Task: estimate the DFT (PBEsol) result for Mn diffusion along the Σ5 (001) twist grain boundary in fcc Cu (remark: the same calculation in r2SCAN missed its lab check; may depend on the cell's width).
Answer: segregation energy from its most stable site in bulk Cu (negative if bound) -0.14 eV